Calculations on a (100)-oriented film of GaY₂Si₂ (approximately 8 Å thick, indexed in the unit cell of the ordered structure) with PBEsol yield a work function Φ of 3.65 eV. Calculations on the (110) surface of SrSc4Ni5 (P4/mmm) (9.0 Å film) with r2SCAN+rVV10 yield a work function Φ of 3.18 eV. Calculations on an ultrathin sheet of ReWS₃Se (Cm) (1L) with rVV10 (remark: doubtful) yield a work function Φ of 4.25 eV. With r2SCAN+rVV10, we obtain for the ZnRhSc₂ (110) surface (Fm-3m) (6.9-Å-thick slab) a work function Φ of 3.75 eV. Calculations on the NiPdLa₄ (101) surface (P4/mcc) (7.1-Å-thick slab) with r2SCAN yield a work function Φ of 2.84 eV. With PBEsol, we obtain for the In₂Rh (10-10) surface (P-62m) (12.8-Å-thick slab) a work function Φ of 4.25 eV. With r2SCAN, we obtain for the (311) surface of L12 FePd3 (Pm-3m) (6.9 Å film) a work function Φ of 4.64 eV. Calculations on a (010) film of CaY2Te3 (about 9 Å thick) with PBEsol yield a work function Φ of 2.85 eV. Calculations on the Cu₈Si (100) surface (I4/mmm) (15.0-Å-thick slab) with r2SCAN yield a work function Φ of 4.31 eV. Calculations on the (100) surface of Ag5Se2S (Imm2) (6.6 Å film) with LDA (remark: doubtful: the cells may differ in a second way, such as a distortion that only some of them made, so their differences needn't come from the stated change) yield a work function Φ of 5.67 eV. Calculations on a (101) film of Ca2LaAu2 (about 8 Å thick (on the ordered crystal's own axes)) with rMS-RPBEl yield a work function Φ of 2.73 eV. Calculations on the InRh₃Mg₂ (110) surface (P4/mmm) (4.4-Å-thick slab) with r2SCAN+SOC yield a work function Φ of 4.16 eV. Calculations on the In₅Sr (100) surface (Cmmm) (9.4-Å-thick slab) with HISS yield a work function Φ of 3.77 eV. Calculations on the Mn₆V₅Ge (010) surface (Cmmm) (18.1-Å-thick slab) with PBEsol (remark: doubtful) yield a work function Φ of 5.06 eV. Calculations on the MoZr₂HfC₄ (010) surface (C2/m) (4.8-Å-thick slab) with HSE06 yield a work function Φ of 3.62 eV. With PBEsol, we obtain for a (10-10)-oriented film of In₃Ir₂Sc₃ (about 13 Å thick, orientation given in the ordered crystal's axes, with yttrium in place of the outermost scandium) a work function Φ of 3.17 eV. With PBEsol, we obtain for the Y₂Sb (100) surface (P4/nmm) (6.6-Å-thick slab) a work function Φ of 3.24 eV. With PBEsol, we obtain for the (100) surface of Sc2NiIn2Sn4 (Cmmm) (4.2 Å film) a work function Φ of 4.19 eV. With HSE06, we obtain for the InCuLu (10-10) surface (P-62m) (12.6-Å-thick slab) a work function Φ of 3.58 eV. Calculations on the (010) surface of Ti2GaSi3 (Amm2) (7.1 Å film) with PBEsol yield a work function Φ of 4.22 eV. Calculations on the (10-10) surface of La2Cu3Ga6 (P-62m) (6.6 Å film) with r2SCAN yield a work function Φ of 3.19 eV. With r2SCAN+rVV10, we obtain for the Rh₅Ru₄ (100) surface (I4/mmm) (8.0-Å-thick slab) a work function Φ of 4.45 eV. Calculations on the ZnAgSrSi₂ (100) surface (I-4m2) (8.5-Å-thick slab) with BLYP yield a work function Φ of 3.28 eV. With PBEsol, we obtain for the Pt₅Fe (101) surface (P4/mmm) (8.0-Å-thick slab) a work function Φ of 5.36 eV.